Within r2SCAN+rVV10, ScSi₂O₇H₃ [P1] is found to have an energy of formation of -2.45 eV/atom.